Simulation summary

hydroxylated m-HfO₂(1̄11) with terminal and bridging OH coverages of 2.3 and 2.3 nm⁻², surface Hf atom (bonded to 6 O, and to Cl of the adsorbate; 1.8 Å below the adsorbate-free surface's top heavy atom) beside the adsorbed product of the step O-HfCl3* + H2O → O-HfCl2(OH)* + HCl (earlier: HfCl4 binds at O-H and loses Cl as HCl), at a coverage of 0.76/nm² by HSE06 ΔSCF on r²SCAN+rVV10 geometries (remark: its lab check passed, but had no case like this; the product may have lower forms; less sure for a transition metal in a compound) -> ΔBE(Hf 4f7/2) vs. the substrate peak 0.21 eV
wurtzite Al₀.₆₇Sc₀.₃₃N in which Hf replaces 4.17% of the cations and C replaces 4.17% of the anions, cell and ions relaxed to zero stress, single Al₃₀Sc₁₆Hf₂C₂N₄₆ SQS cell by DFT (PBEsol) -> longitudinal bulk acoustic wave velocity along the c axis, open circuit 7.87 km s⁻¹
amorphous Al₂O₃ with 7.2 OH groups/nm², surface Al atom (bonded to 4 O, and to Si of the adsorbate; 1.6 Å below the adsorbate-free surface's top heavy atom) beside reacted SiCl2 (turned into Cl2HOSi (with OH from the slab, on Al)), at a coverage of 0.90/nm² by PBEsol ΔSCF on r²SCAN+rVV10 geometries (remark: its lab check passed, but had no case like this; one small patch, and a learned potential made the glass; the surface is metastable, as it has a lower form; its calibration, in a metal, may not carry over; other products may be lower) -> Al 2p3/2 core-electron binding energy (CEBE) from the adsorbate-free substrate's vacuum level on a scale anchored to one measured line 78.75 eV
amorphous InGaZnO₄ with a low mass density of 5.24 g cm⁻³, O atom (bonded to 2 Ga and 1 Zn; 2.52 Å from the defect) at an O vacancy holding one H (charge -1; as H on metal; the missing O was bonded to 2 In and 1 Zn; nearest metals In at 1.6 Å, In at 1.8 Å, Zn at 2.2 Å, Zn at 2.6 Å and In at 3.4 Å) by r2SCAN meta-GGA (remark: not checked against measurements; a learned potential made the glass; metals trap two of the electrons, and in HSE06 such forms are almost never as stable as charge +1; without the cell's charged background, about 0.2 eV higher per unit of positive charge; with the core hole its sign may differ) -> initial-state O 1s binding energy relative to the average for oxygen in the defect-free film -0.01 eV, initial-state O 1s core-level shift (CLS) from the same atom's binding energy in the pristine structure -0.03 eV
rhodium (111) substrate carrying an adsorbed layer of atomic chlorine, supercell area of 1.01 nm² by rev-vdW-DF2 (remark: a forced packing, past saturation) -> ΔEf per adsorbate at 12.9 nm^-2 vs. Cl₂(g), mean -1.08 eV
amorphous In-Zn-O with In:Zn = 2:1, O atom (bonded to 3 In; 3.14 Å from the defect) at interstitial H (charge +1; as a hydroxyl; nearest metals In at 2.6 Å, Zn at 2.6 Å, In at 2.7 Å, In at 3.1 Å and In at 3.2 Å) by r2SCAN meta-GGA (remark: not checked against measurements; a learned potential made the glass; includes a lasting rearrangement of the glass; without the cell's charged background, about 0.2 eV higher per unit of positive charge; with the core hole its sign may differ) -> initial-state O 1s binding energy relative to the average for oxygen in the defect-free film -0.22 eV, initial-state O 1s core-level shift (CLS) from the same atom's binding energy in the pristine structure 0.18 eV
gas-phase EI fragmentation pathway Ru(CO)₂(PF₃) + e⁻ → [Ru(CO)(PF₃)]⁺ + CO + 2e⁻ by r²SCAN-D4//ωB97X-D3(BJ) (remark: not checked against measurements) -> reaction threshold energy from thermochemistry at 0 K 9.32 eV
rock salt Al0.67Sc0.33N with La on 2.08% of the cation sites, stress-free, one quasi-random Al31Sc16LaN48 cell by r2SCAN meta-GGA (remark: not checked against measurements) -> unit-cell parameter a 4.259 Å
bare Ru(0001) surface, tricarbonyl(1,3-cyclohexadiene)ruthenium adsorbed on a full inhibitor layer of ethanol (bound by EtOH → C2H5O* + ½ H2; 5.7 per nm²), less one molecule per cell,, surface cell area 1.57 nm² by rev-vdW-DF2//r²SCAN+rVV10 (remark: not checked against measurements; it binds more strongly between the inhibitors) -> adsorption energy of the intact molecule, negative when bound -0.60 eV
methyl-functionalized amorphous SiO₂ (model of SiOCH) with 2.8 Si-CH₃/nm² and 1.4 OH/nm², HfI4 adsorbed, at a gas pressure of 10 Pa, in a 1.45 nm² simulation cell by transition-state theory on r²SCAN+rVV10 (remark: not checked against measurements; one patch of a glass that a learned potential made; the slab may have a lower form) -> log10 of the equilibrium fractional coverage by the intact molecule at 250 °C, ignoring reactions -6.1
cleavage of the CBr–H bond in gas-phase CHBr by ωB97M-V//ωB97X-D3(BJ) (remark: not checked against measurements; a ground state's spin is unsure) -> bond dissociation energy D_0 3.45 eV
interstitial oxygen near the interface of SiO₂ on Si₃N₄, within amorphous SiO₂, 1.9 Å off interface 1, attached to 2 Si in charge state q = +2, to 2 Si in charge state q = -2 by HSE06 hybrid DFT (remark: one site in one model; includes a wider rearrangement of the stack; the defect moves or rebonds away from this site; this method missed its lab check; includes rebonding) -> ΔQ = (Σ mi ΔR_i²)^½ between charge states 0 and -2 21.3 amu^½ Å
MoO(OH)_ads + H_ads → MoO_ads + H₂O_ads on Mo₂N(001) (β phase, Mo/N-terminated) by rev-vdW-DF2 (remark: this method missed its lab check; the program warned about an electronic state; the saddle is only one stage's, and another may be higher; DFT didn't follow the whole path) -> activation barrier with respect to the separately adsorbed reactants 2.28 eV
gas-phase dissociative ionization e⁻ + nPrCOOH → nPr⁺ (rearranged) + HOCO + 2 e⁻, parent molecule: butyric acid by CCSD(T)//ωB97X-D3(BJ) -> reaction threshold energy from thermochemistry at 0 K 11.31 eV
the reaction Mo(cyclo[CCHCHCHCH])(CO)2(NO)* → Mo(CO)2(NO)* + cyclo[CCHCHCHCH]* on Mo(110) by rev-vdW-DF2 (remark: this method puts whole depositions too far uphill; a ligand is bound by another atom than usual) -> reaction energy for separately adsorbed reactants and products 0.13 eV
the aqueous cleavage of the Si-O bond of Si(OSi(OH)3)2F-OSi(OH)3 (a cluster model of SiO2) by HF, 3 further explicit waters, etchant at 1 mol/L, associative path by LC-ωPBE-D3(BJ)/SMD//B3LYP-D4 (remark: this method missed its lab check) -> effective activation Gibbs energy at 25 °C (maximum rise above the lowest preceding minimum, reactants included) 55.3 kJ mol⁻¹, base-10 logarithm of the per-bond Eyring rate in s⁻¹ at 25 °C and an etchant concentration of 1 mol L⁻¹ 3.1